Simulation summary

Sn on Si's site next to interstitial Cu in α-quartz SiO2 in P3221 (charge 0, spin 1/2, about C1 symmetry) was studied in DD-PBE0 on HSE06 geometries (remark: this charge is never the stable one), where its net spin magnetization summed over all Cu sites equals 0.01 electrons, its net spin magnetization summed over all O sites equals 0.51 electrons, its net spin magnetization summed over all Si sites equals 0.01 electrons and its net spin magnetization summed over all Sn sites equals 0.48 electrons.